Calculated properties

With r²SCAN with half a core hole, we obtain for an O atom (neighbours Zn at 1.91 Å (which has 4 O), Zn at 1.97 Å (3 O), In at 2.04 Å (4 O); 2.39 Å from the defect) at an O vacancy (charge 0; the missing O was bonded to 2 In and 2 Zn; nearest metals Zn at 1.6 Å, Zn at 1.8 Å, In at 1.8 Å, In at 2.5 Å and Zn at 3.7 Å) in amorphous mixed oxide of indium, gallium and zinc in the atomic proportions 3:1:1 (broadened by 1 eV, energy scale aligned to the experimental peak of ZnO) (remark: not checked against measurements; a learned potential made the glass) an O K-edge absorption intensity at the top of peak 1 of 4 (as a cross section) of 0.69 Mb, a σ_abs at O K-edge peak 2 of 4 of 0.73 Mb, an O K-edge XANES peak cross-section (peak 3 of 4) of 1.04 Mb and a cross section at the 4th of 4 maxima in the O K-edge XANES of 0.65 Mb. Calculations on an ordered monolayer of the aminosilane C16H34F3NSi (O-H* + R-SiMe2(NMe2) → O-SiMe2R* + HNMe2, R = 12,12,12-trifluorododecyl) on surface-hydroxylated alpha-Al2O3(0001) with bridged OH groups at an areal density of 15.3 nm⁻² (coverage 2.04 molecules nm⁻², 2 per surface cell) with r²SCAN+rVV10 on rev-vdW-DF2 geometries (remark: this kind of calculation missed its lab check; such changes were mostly too negative) yield a work function change upon coating (vacuum level shift, no band bending) of 0.72 eV. Calculations on the recoil ejection of F from the surface of bare TiN(100) modified by 3:1 F-for-N replacement (5.6/nm²) (PKA: F with 3 F–Ti bonds to the surface, depth from topmost atom: 2.81 Å, direction: outward normal, cell: 0.71 nm², temperature: 0 K) with r²SCAN molecular dynamics (remark: not checked against measurements; from the kinematics of one elastic head-on hit from behind, so not a sputtering threshold) yield a minimum He ion energy needed to transfer the threshold recoil energy of 18.4 eV, a minimum Ne ion energy needed to transfer the threshold recoil energy of 10.6 eV, a minimum Ar ion energy needed to transfer the threshold recoil energy of 12.1 eV, a minimum Kr ion energy needed to transfer the threshold recoil energy of 17.6 eV, a minimum Xe ion energy needed to transfer the threshold recoil energy of 24.0 eV and a knock-on threshold (incident electron energy) of 84.8 keV. With rev-vdW-DF2, we obtain for an ordered monolayer of the phosphonic acid C12H11O3P (R-PO(OH)2 → RPO3H* + ½ H2, R = biphenyl-4-yl) on pristine RuAl(110) (coverage 3.19 molecules nm⁻², 2 per surface cell) (remark: this kind of calculation missed its lab check; r2SCAN+rVV10's magnetism here may be an artefact; such tilts were far too large) an average tail tilt angle from the surface normal of 46.5 °. Calculations on a Zn atom (bonded to 3 O; to 4 O without the defect; 3.00 Å from the defect) at interstitial H (charge -1; as a hydroxyl; nearest metals Zn at 2.4 Å, Ga at 2.6 Å, Zn at 2.6 Å, Ga at 2.6 Å and Zn at 3.0 Å) in amorphous Ga-Zn-O with Ga:Zn = 1:2 with r2SCAN meta-GGA (remark: such values missed their lab check; a learned potential made the glass; metals trap two of the electrons, and in HSE06 such forms are almost never as stable as charge +1) yield a ⁶⁷Zn quadrupolar coupling constant C_Q of -19.9 MHz and an asymmetry parameter of the nuclear quadrupole interaction of 0.62. Calculations on F out-diffusion at the Ru/Si-terminated (110) face of RuSi with the CsCl structure (the most weakly bound atom of an adsorbed layer of 5.5 F atoms/nm² (4 per cell), with the others left on the surface, from its most stable site 2.15 to 4.3 Å deep to that on the surface) with RPBE on rescaled rev-vdW-DF2 geometries (remark: not checked against measurements; a host atom moved far off its site; metastable, as a structure with a displaced host atom lies lower; a lower route may have been missed; the saddle leads to a state with a displaced host atom; the saddle leads to a state with another adatom moved; not the effective barrier, as the route passes a lower minimum that would trap the atom) yield an energy of the saddle point relative to the starting site, without zero-point energy of 0.21 eV. Calculations on one F atom on free-standing monolayer h-BN with a six-atom hole (one ring) with r²SCAN+rVV10 (remark: r2SCAN+rVV10 missed the one such barrier measured; the top is no saddle, but the path's highest minimum) yield a transition-state energy for permeation relative to the free atom of -5.57 eV, a permeation transition-state energy relative to ½ F2 of -4.73 eV and a relative energy of the penetration transition state, pristine-sheet adatom reference of -3.94 eV. Calculations on solid Gd(C5Me5)2(C6H8N) (C6H8N has SMILES Cc1ccc(C)[n-]1) (P21/c molecular solid, 4 f.u. in each primitive cell, hypothetical packing borrowed from the analogous yttrium compound) with rev-vdW-DF2 yield a mass density of 1.529 g/cm³ and a lattice constant along the unique axis of 15.171 Å. With r2SCAN meta-GGA, we obtain for Cr migration by the interstitial mechanism in wurtzite BeO (P63mc) (path: the lowest for long-range travel within one plane, charge +3) (remark: not checked against measurements) an activation barrier for hopping of 2.13 eV. Calculations on the complex formed by a Be-for-Al substitution and a Sc-for-Al substitution in aluminium nitride (charge 0, C1 symmetry, atom: the defect's Be, with 3 N as neighbours) with PBEsol at r²SCAN's lattice yield a largest wavenumber from the one-atom partial Hessian (rest of the lattice frozen) of 669 cm^-1. With PBEsol ΔSCF on r²SCAN geometries, we obtain for O on N's site next to O on N's site in h-BN (P63/mmc) (at the measured lattice, charge 0, atom: O with 2 B at 1.38 Å, part of the defect) (remark: such values missed their lab check) an O 1s core-level binding energy shift relative to substitutional O on the N site in charge state +1 of -3.68 eV. With HSE06 on r²SCAN geometries, we obtain for interstitial Rh in amorphous TiO2 (in charge state +1, mean value across supercells) (remark: not checked against measurements; a learned potential made the glass) a barrier for 10 Å migration out of its deepest site of 2.20 eV. With RPBE//rev-vdW-DF2, we obtain for the reaction N2H4* → 2 NH2* on Mo(110) precovered with 6.2 I per nm² (1.12 nm² cell) (remark: any barrier to entering the layer is left out; only an estimate, as no saddle converged) an apparent activation barrier, referenced to the gas-phase reactant of 0.78 eV. Calculations on an ordered monolayer of C6H6O (R-OH → RO* + H*, R = phenyl, H* on a surface anion) on bare tetragonal SrTiO3(001), SrO-ended (3.3 molecules per nm², 1 per cell) with BEEF-vdW on rev-vdW-DF2 geometries (remark: not checked against measurements) yield a SAM formation energy per molecule vs the unfunctionalized surface and gas-phase precursor (negative if exothermic) of -1.61 eV. With ωB97M-V/SMD//B3LYP-D4, we obtain for the second transition state in the aqueous oxidation of the Ge-Ge bond of Ge(OH)2F-GeH3 (a cluster model of germanium) by HO2⁻ (3 further explicit waters, etchant at 1 mol/L, multistep oxidation; at this point: Ge-O forms, Ge-Ge breaks and O-O breaks) (remark: probably too high, as this functional overestimates saddles with a long O-O bond) a WBI of the Ge–Ge bond to the leaving group of 0.58, a net atomic charge of the germanium centre from intrinsic atomic orbitals of 1.50 e and an IAO charge on the leaving Ge of 0.29 e. With r2SCAN meta-GGA, we obtain for Si substituting for Mo at the coincidence interface of tetragonal MoSi2(110) with TiN(001) (substituting on the most open Mo site, one antisite atom per 1.06 nm², matched at 6:12 surface cells, rotated by 1.7°, TiN strained by 2.7% and -3.8%) (remark: not checked against measurements; an idealized interface, with no sites tried inside the TiN) an E_seg relative to a substitutional site in bulk MoSi2 (negative if bound) of -3.36 eV. Calculations on a Rh-for-Ga substitution in monoclinic indium gallium zinc oxide (P2/m) (Ga and Zn ordered in rows, charge -1, spin 1/2, about Cs symmetry, nucleus: O with 2 Zn at 1.92 Å, 1 Ga at 1.96 Å and 1 Rh at 2.25 Å, 2.25 Å from the atom with the most spin) with HSE06 hybrid DFT yield a l = 1 component of the spin population in the atom's PAW sphere of 0.071 electrons. With G0W0@ωB97X-D3(BJ)//ωB97X-D3(BJ), we obtain for gaseous MgH(OiPr) (name: hydrido(isopropoxo)magnesium) an IE of occupied level 1, numbered from the top with degenerate levels merged of 9.7 eV. Calculations on the complex formed by a Lu-for-Hf substitution and a Si-for-Hf substitution in monoclinic hafnium dioxide (P21/c) (charge 0, spin 1/2, about C1 symmetry, nucleus: Hf with 7 O at 2.02 to 2.32 Å, 2.11 Å from the atom with the most spin) with DD-PBE0 on HSE06 geometries (remark: a lower, rearranged state exists; the isotropic part lacks core polarization) yield an isotropic hyperfine coupling constant of ¹⁷⁷Hf of -9.39 MHz and a ¹⁷⁷Hf anisotropic hyperfine parameter b (A∥ = a + 2b) of 0.71 MHz. With HSE06 at r²SCAN's lattice, we obtain for C on Si's site next to C on Si's site in 4H-SiC (P63mc) (4H polytype, charge +1, C1 symmetry) a ⟨d(C–C)⟩ over 3 neighbours, defect's C with the shorter nearest C separation of 1.526 Å and a d(C–C), 4th shortest at the defect of 1.566 Å. With HSE06 on r²SCAN geometries, we obtain for an O atom (bonded to 3 In and 1 Zn; 3.31 Å from the defect) at an O vacancy holding one H (charge +1; as H on metal; the missing O was bonded to 2 Ga and 1 Zn; nearest metals Ga at 1.8 Å, Zn at 1.9 Å, Ga at 2.8 Å, Ga at 3.2 Å and In at 3.5 Å) in amorphous mixed oxide of indium, gallium and zinc in the atomic proportions 10:1:1 (remark: such values missed their lab check; a learned potential made the glass) a C_Q(¹⁷O) of 1.58 MHz. Calculations on an V atom occupying an Cu site in amorphous Cu50Ta50 (mean value over the sites sampled) with r2SCAN meta-GGA (remark: a learned potential made the glass) yield a Bader charge on the V atom of 0.43 e, a Bader volume of V of 11.3 Å³, a magnetic moment of V of 0.8 Bohr magnetons and a dNN of V of 2.47 Å. With transition-state theory on PBEsol, we obtain for a single Sn adatom at an A step (with a square microfacet) of Ru(0001) (remark: the same calculation in r2SCAN+rVV10 missed its lab check on barriers) a hopping rate per path along the step edge, at its foot, at 25 °C of 6300 s⁻¹, a hopping rate per path along the step edge, at its foot, at 100 °C of 350000 s⁻¹, a hopping rate per path along the step edge, at its foot, at 250 °C of 3.3e+07 s⁻¹ and a hopping rate per path along the step edge, at its foot, at 400 °C of 4.2e+08 s⁻¹. With RPBE on r²SCAN geometries, we obtain for vacancy-mediated Si diffusion in cubic gold (Fm-3m) (substitutional on the Au site, paired with V_Au) (remark: the same calculation in r2SCAN missed its lab check on differences between solutes) a Q with thermal equilibrium vacancies of 0.18 eV and an activation energy for diffusion with a frozen-in vacancy concentration of -0.11 eV. With r2SCAN meta-GGA, we obtain for an O atom (bonded to 3 Ga; 3.76 Å from the defect) at an O vacancy holding two H (charge 0; as two H on metals; the missing O was bonded to 1 In, 1 Ga and 2 Zn; nearest metals Zn at 1.9 Å, Zn at 2.0 Å, In at 2.2 Å, Ga at 2.3 Å and Ga at 3.6 Å) in amorphous mixed oxide of indium, gallium and zinc in the atomic proportions 1:4:1 (remark: not checked against measurements; a learned potential made the glass; includes a lasting rearrangement of the glass; with the core hole its sign may differ) an initial-state O 1s core-level binding energy shift relative to the O average in the defect-free film of 0.44 eV and an O 1s binding energy shift in the initial-state approximation, relative to the same atom without the defect of 0.10 eV. Calculations on polar orthorhombic (Pca21) HfO2 with Se on 1.56% of the anion sites (Hf32O63Se supercell, zero stress) with r2SCAN meta-GGA (remark: not checked against measurements) yield a BH of 213 GPa and a Hill-averaged shear modulus of 112 GPa. With DFT-LDA, we obtain for polar orthorhombic (Pca21) HfO2 with Sc on 6.25% of the cation sites and compensating vacancies on 1.56% of the O sites (clamped to the polar phase's (001) plane at 0% biaxial strain, in its own lowest orientation, one quasi-random Hf30Sc2O63 cell) (remark: not checked against measurements) a film energy relative to the polar orthorhombic phase (Pca2_1) film of 0.0 meV per formula unit. With LAK on r²SCAN geometries, we obtain for a Zn atom (bonded to 4 O; 3.38 Å from the defect) at an O vacancy holding one H (charge -1; as H on metal; the missing O was bonded to 5 Zn; nearest metals Zn at 1.8 Å, Zn at 1.9 Å, Zn at 2.1 Å, Zn at 2.2 Å and Zn at 2.3 Å) in amorphous In-Zn-O with In:Zn = 1:2 (remark: such values missed their lab check; a learned potential made the glass; it may ionize in a larger cell; metals trap two of the electrons, and in HSE06 such forms are almost never as stable as charge +1; the sign means little, as η is near 1) a ⁶⁷Zn quadrupolar coupling constant C_Q of -12.9 MHz. Calculations on an O atom (bonded to 1 In, 1 Ga and 2 Zn; 3.49 Å from the defect) at interstitial H (charge +1; as a hydroxyl; nearest metals Zn at 2.2 Å, Zn at 2.4 Å, Ga at 2.4 Å, In at 2.7 Å and Zn at 2.8 Å) in amorphous mixed oxide of indium, gallium and zinc in the atomic proportions 1:3:6 with LAK on r²SCAN geometries (remark: such values missed their lab check; a learned potential made the glass) yield a C_Q(¹⁷O) of 2.59 MHz. With HSE06 on r²SCAN+rVV10 geometries, we obtain for Al0.75Sc0.25N, layered hexagonal, buckling suppressed by constraint, cation-site dopants Mg (8.33%) and Ti (8.33%) (zero external stress, random alloy modelled by one Al28Sc12Ti4Mg4N48 SQS) (remark: not checked against measurements) a valence-band maximum relative to that of the wurtzite phase, aligned at the anions of 0.84 eV and a conduction-band offset relative to the wurtzite phase, aligned at the anions of -0.10 eV. Calculations on the complex formed by a N-for-O substitution and a missing In atom in cubic indium sesquioxide (6-fold O-coordinated In site, mean distance 2.19 Å, total magnetic moment 1 μB for q = +3 and 0 μB for q = +2) with r²SCAN + one-dimensional multiphonon theory with HSE06 coupling (remark: it has rearranged away from the named sites; one charge is never the lowest (negative U); the same atoms are lower as another defect; one charge would lose its carrier to a band; other routes probably dominate; such values missed their lab check badly, and real capture can be far faster) yield a σn(T = 300 K) for direct multiphonon capture of an electron at a defect of charge +3 of 9.5e-19 cm². With r2SCAN meta-GGA, we obtain for Pb-doped GaN (P63mc, 6.25% of Ga sites substituted, 2.7×10²¹ cm⁻³) (without spin-orbit coupling, periodic arrangement of neutral dopant atoms, undoped bulk r2SCAN cell dimensions) (remark: not checked against measurements; its carriers are neither clearly free nor bound) a mean energy of the minority-spin Pb s level in the conduction band (above the valence band edge) of 2.99 eV, a bottom of the minority-spin Pb s level in the conduction band (above the valence band edge) of 2.73 eV, a top of the minority-spin Pb s level in the conduction band (above the valence band edge) of 3.25 eV, a filling of the minority-spin Pb s level in the conduction band of 0.0 % and a share on Pb of the minority-spin Pb s level in the conduction band of 31 %.